First-principles data

Calculations on In<sub>5</sub>Al<sub>3</sub>AsPSb<sub>6</sub> in Pm, #6 with RPBE (remark: doubtful: it includes the strain energy of another functional's geometry) yield an energy of mixing ΔE<sub>mix</sub> (reference states: In<sub>5</sub>Al<sub>3</sub>As<sub>2</sub>Sb<sub>6</sub> and In<sub>5</sub>Al<sub>3</sub>P<sub>2</sub>Sb<sub>6</sub>, both in space group Pm) of 1.871 meV per atom.